We ran transition-state theory on r²SCAN+rVV10 on the reaction Si-O + HF → Si-F + H-O of one molecule with one Si-O bond in SiOₓ (amorphous, x = 1.75, cell formula Si<sub>40</sub>O<sub>70</sub>) (one bond selected for low E<sub>TS</sub>, r = 1.63 Å, CN(attacked Si) = 4 O, CN(leaving O) = 2 Si, θ(Si–O–Si) = 119°) (remark: not checked against measurements; the glass is a bond-switching model; the attacked bond doesn't fully break; no tunnelling or back reaction) and found that its log10 of the pre-exponential factor in s⁻¹ at 25 °C, including the zero-point contribution is 13.9, its log10 rate coefficient (s⁻¹, molecule already at the bond, 400 °C) is 7.3, its decadic logarithm of the rate in s⁻¹, normalised per bond, with the dissolved molecules in equilibrium with 1 bar of gas at 400 °C is 2.7, its log10 of the pre-exponential factor in s⁻¹ at 400 °C, including the zero-point contribution is 13.1, its log10 rate coefficient (s⁻¹, molecule already at the bond, 900 °C) is 9.5 and its decadic logarithm of the rate in s⁻¹, normalised per bond, with the dissolved molecules in equilibrium with 1 bar of gas at 900 °C is 3.9.

When the reaction Si-F + H2O → Si-OH + HF of one molecule with one Si-F bond in amorphous Si<sub>36</sub>F<sub>8</sub>O<sub>68</sub> representing fluorosilicate glass (SiOF) with 7 at.% F (single site chosen for low TS energy, bond length: 1.58 Å, attacked Si coordination: 1 F + 3 O, leaving F coordination: 1 Si) is calculated with transition-state theory on r²SCAN+rVV10 (remark: not checked against measurements; the glass is a bond-switching model; no tunnelling or back reaction), the log10 of the pre-exponential factor in s⁻¹ at 25 °C, including the zero-point contribution is 14.2, the log10 rate coefficient (s⁻¹, molecule already at the bond, 400 °C) is 10.5, the decadic logarithm of the rate in s⁻¹, normalised per bond, with the dissolved molecules in equilibrium with 1 bar of gas at 400 °C is -0.2, the log10 of the pre-exponential factor in s⁻¹ at 400 °C, including the zero-point contribution is 13.4, the log10 rate coefficient (s⁻¹, molecule already at the bond, 900 °C) is 11.5 and the decadic logarithm of the rate in s⁻¹, normalised per bond, with the dissolved molecules in equilibrium with 1 bar of gas at 900 °C is 1.9.

We ran transition-state theory on r²SCAN+rVV10 on the reaction P=O + HF → P(F)-OH of one molecule with one P=O bond in phosphosilicate glass (PSG) with P:Si = 1:8 (Si<sub>32</sub>P<sub>4</sub>O<sub>74</sub> model) (at one 1.45 Å bond picked for a low product, with the attacked P bonded to 4 O, and the double bond's O to 1 P) (remark: not checked against measurements; the glass is a bond-switching model; no tunnelling or back reaction) and found that its log10 of the pre-exponential factor in s⁻¹ at 25 °C, including the zero-point contribution is 12.9, its log10 rate coefficient (s⁻¹, molecule already at the bond, 400 °C) is 5.0, its decadic logarithm of the rate in s⁻¹, normalised per bond, with the dissolved molecules in equilibrium with 1 bar of gas at 400 °C is 3.2, its log10 of the pre-exponential factor in s⁻¹ at 400 °C, including the zero-point contribution is 12.6, its log10 rate coefficient (s⁻¹, molecule already at the bond, 900 °C) is 8.1 and its decadic logarithm of the rate in s⁻¹, normalised per bond, with the dissolved molecules in equilibrium with 1 bar of gas at 900 °C is 4.2.

When the reaction Si-Si + H2O → Si-OH + H-Si of one molecule with one Si-Si bond in SiN:H (Si-rich, amorphous, H content 13 at.%, model Si<sub>52</sub>N<sub>56</sub>H<sub>16</sub>) (at one 2.26 Å Si–Si bond selected for a low-lying TS, attacked centre linked to 3 N and 1 Si, leaving centre to 3 N and 1 Si with its back bonds at 96°, 109° and 122° to that bond) is calculated with transition-state theory on r²SCAN+rVV10 (remark: not checked against measurements; the glass is a bond-switching model; the highest of 2 saddles; no tunnelling or back reaction), the log10 of the pre-exponential factor in s⁻¹ at 25 °C, including the zero-point contribution is 14.9, the log10 rate coefficient (s⁻¹, molecule already at the bond, 400 °C) is 3.1, the decadic logarithm of the rate in s⁻¹, normalised per bond, with the dissolved molecules in equilibrium with 1 bar of gas at 400 °C is -0.7, the log10 of the pre-exponential factor in s⁻¹ at 400 °C, including the zero-point contribution is 13.8, the log10 rate coefficient (s⁻¹, molecule already at the bond, 900 °C) is 7.4 and the decadic logarithm of the rate in s⁻¹, normalised per bond, with the dissolved molecules in equilibrium with 1 bar of gas at 900 °C is 1.9.

We ran transition-state theory on r²SCAN+rVV10 on the reaction Si-Si + HF → Si-F + H-Si of one molecule with one Si-Si bond in a-SiC:H with 42 at.% H (modeled as Si<sub>40</sub>C<sub>44</sub>H<sub>60</sub>) (Si–Si scission at a site chosen as representative, 2.21 Å bond, target Si bound to 1 H, 2 C and 1 Si, leaving-group Si to 3 C and 1 Si at 88°, 100° and 115° to the cleaved bond) (remark: not checked against measurements; the glass is a bond-switching model; other bonds change too; the attacked bond doesn't fully break; no tunnelling or back reaction) and found that its log10 of the pre-exponential factor in s⁻¹ at 25 °C, including the zero-point contribution is 14.0, its log10 rate coefficient (s⁻¹, molecule already at the bond, 400 °C) is -1.8, its decadic logarithm of the rate in s⁻¹, normalised per bond, with the dissolved molecules in equilibrium with 1 bar of gas at 400 °C is -5.7, its log10 of the pre-exponential factor in s⁻¹ at 400 °C, including the zero-point contribution is 13.1, its log10 rate coefficient (s⁻¹, molecule already at the bond, 900 °C) is 4.3 and its decadic logarithm of the rate in s⁻¹, normalised per bond, with the dissolved molecules in equilibrium with 1 bar of gas at 900 °C is -0.8.

We ran transition-state theory on r²SCAN+rVV10 on the reaction Si-N + NH3 → Si-NH2 + H-N of one molecule with one Si-N bond in Si<sub>44</sub>N<sub>62</sub>H<sub>26</sub> supercell representing amorphous SiN:H with 20 at% H (single site selected for low E<sub>TS</sub>, d(Si–N) = 1.78 Å, attacked Si bonded to 1 H + 3 N, leaving N to 3 Si, ∠Si–N–Si = 107° and 120° from this bond) (remark: not checked against measurements; the glass is a bond-switching model; rough, as the saddle's unstable mode wasn't resolved; no tunnelling or back reaction) and found that its log10 of the pre-exponential factor in s⁻¹ at 25 °C, including the zero-point contribution is 12.8, its log10 rate coefficient (s⁻¹, molecule already at the bond, 400 °C) is 12.0, its decadic logarithm of the rate in s⁻¹, normalised per bond, with the dissolved molecules in equilibrium with 1 bar of gas at 400 °C is 1.0, its log10 of the pre-exponential factor in s⁻¹ at 400 °C, including the zero-point contribution is 12.8, its log10 rate coefficient (s⁻¹, molecule already at the bond, 900 °C) is 12.3 and its decadic logarithm of the rate in s⁻¹, normalised per bond, with the dissolved molecules in equilibrium with 1 bar of gas at 900 °C is 2.6.

We ran transition-state theory on r²SCAN+rVV10 on the reaction Si-O + NH3 → Si-NH2 + H-O of one molecule with one Si-O bond in organosilicate glass (SiCOH) with CH2 as a quarter of its bridges (modelled as Si32C16O48H32) (at one 1.62 Å bond picked as typical, with the attacked Si bonded to 4 O, and the leaving O to 2 Si at an angle of 144° to the bond) (remark: not checked against measurements; the glass is a bond-switching model; no tunnelling or back reaction) and found that its log10 of the pre-exponential factor in s⁻¹ at 900 °C, including the zero-point contribution is 11.1.

We ran transition-state theory on r²SCAN+rVV10 on the reaction Si-OH + NH3 → Si-NH2 + H2O of one molecule with one Si-OH bond in amorphous Si<sub>36</sub>O<sub>75</sub>H<sub>6</sub> cell representing SiO<sub>2</sub> with one OH per six silicon atoms (local environment of one typical 1.61 Å bond: 4 O around the attacked Si, 1 H and 1 Si on the leaving O, whose remaining bond makes 119° with that bond) (remark: not checked against measurements; the glass is a bond-switching model; no tunnelling or back reaction) and found that its log10 of the pre-exponential factor in s⁻¹ at 25 °C, including the zero-point contribution is 14.5, its log10 rate coefficient (s⁻¹, molecule already at the bond, 400 °C) is 0.9, its decadic logarithm of the rate in s⁻¹, normalised per bond, with the dissolved molecules in equilibrium with 1 bar of gas at 400 °C is -4.6, its log10 of the pre-exponential factor in s⁻¹ at 400 °C, including the zero-point contribution is 13.7, its log10 rate coefficient (s⁻¹, molecule already at the bond, 900 °C) is 6.1 and its decadic logarithm of the rate in s⁻¹, normalised per bond, with the dissolved molecules in equilibrium with 1 bar of gas at 900 °C is -0.2.

We ran transition-state theory on r²SCAN+rVV10 on the reaction Si-H + H2S → Si-SH + H2 of one molecule with one Si-H bond in hydrogenated amorphous silicon carbonitride (a-SiCN:H, 39 at.% H, Si<sub>36</sub>N<sub>22</sub>C<sub>28</sub>H<sub>54</sub> cell) (at one 1.49 Å bond picked as typical, with the attacked Si bonded to H at 1.49, N at 1.73, N at 1.78 and C at 1.95 Å, and the leaving H to 1 Si) (remark: not checked against measurements; the glass is a bond-switching model; no tunnelling or back reaction) and found that its log10 of the pre-exponential factor in s⁻¹ at 900 °C, including the zero-point contribution is 11.4.

When the reaction Si-CH3 + HCl → Si-Cl + CH4 of one molecule with one Si-CH3 bond in organosilicate glass (SiCOH) with two methyl groups to three Si (modelled as Si27C18O45H54) (at one 1.83 Å bond picked for a low transition state, with the attacked Si bonded to 3 O and 1 C, and the leaving C to 3 H and 1 Si at angles of 111°, 111° and 111° to the bond) is calculated with transition-state theory on r²SCAN+rVV10 (remark: not checked against measurements; the glass is a bond-switching model; no tunnelling or back reaction), the log10 of the pre-exponential factor in s⁻¹ at 900 °C, including the zero-point contribution is 11.8.

We ran transition-state theory on r²SCAN+rVV10 on the reaction Si-C + H2 → Si-H + H-C of one molecule with one Si-C bond in amorphous Si<sub>40</sub>O<sub>40</sub>N<sub>18</sub>C<sub>10</sub>H<sub>14</sub> cell representing SiOCN with 11 at.% H (at one 1.83 Å bond picked as typical, with the attacked Si bonded to 1 O, 1 N and 2 C, and the leaving C to 4 Si at angles of 105°, 107° and 117° to the bond) (remark: not checked against measurements; the glass is a bond-switching model; other bonds change too; no tunnelling or back reaction) and found that its log10 of the pre-exponential factor in s⁻¹ at 900 °C, including the zero-point contribution is 9.1.

We ran transition-state theory on r²SCAN+rVV10 on the reaction Si-C + HF → Si-F + H-C of one molecule with one Si-C bond in SiCO glass without hydrogen (carbon content 9 at.%, represented by Si<sub>42</sub>C<sub>10</sub>O<sub>64</sub>) (for one 1.97 Å bond picked to give a low-energy transition state, where C bonded to 4 Si (at 84°, 104° and 129° to the bond) is displaced from Si bonded to 2 O and 2 C) (remark: not checked against measurements; the glass is a bond-switching model; no tunnelling or back reaction) and found that its log10 of the pre-exponential factor in s⁻¹ at 900 °C, including the zero-point contribution is 12.5.

When the reaction Si-O + H2 → Si-H + H-O of one molecule with one Si-O bond in B/P co-doped amorphous silica (3 B and 2 P per 14 Si, Si<sub>28</sub>B<sub>6</sub>P<sub>4</sub>O<sub>75</sub> supercell) (scission of a representative 1.62 Å bond, with 4 O around the attacked silicon and 2 Si subtending 143° at the leaving oxygen) is calculated with transition-state theory on r²SCAN+rVV10 (remark: not checked against measurements; the glass is a bond-switching model; a higher saddle may lie on the way; no tunnelling or back reaction), the log10 of the pre-exponential factor in s⁻¹ at 25 °C, including the zero-point contribution is 11.4, the log10 rate coefficient (s⁻¹, molecule already at the bond, 400 °C) is -8.8, the decadic logarithm of the rate in s⁻¹, normalised per bond, with the dissolved molecules in equilibrium with 1 bar of gas at 400 °C is -14.4, the log10 of the pre-exponential factor in s⁻¹ at 400 °C, including the zero-point contribution is 11.4, the log10 rate coefficient (s⁻¹, molecule already at the bond, 900 °C) is -0.3 and the decadic logarithm of the rate in s⁻¹, normalised per bond, with the dissolved molecules in equilibrium with 1 bar of gas at 900 °C is -5.5.